Sr2ZrPbO6 (P4/mmm) / WC / shear modulus (Hill average): 77.21 GPa / Young's modulus (Hill average): 195.9 GPa / elastic constant C11: 241.8 GPa / elastic constant C12: 116.2 GPa / elastic constant C13: 67.06 GPa
InCuOTe (No. 25), at 0.5 GPa / DFT (PBEsol) / volume: 20.2 Å³/atom